Au1 Ba1 La1 S3 in Cmcm, #63; r2SCAN; net moment 0.00 μB/atom
β-MnO2 in P42/mnm; B3LYP; net moment 0.00 μB/atom
Au3 Ca2 Pb2 in R-3m, #166; r2SCAN+rVV10; net moment 0.00 μB/atom
LiMgBO3 in C2/c; r2SCAN; net moment 0.00 μB/atom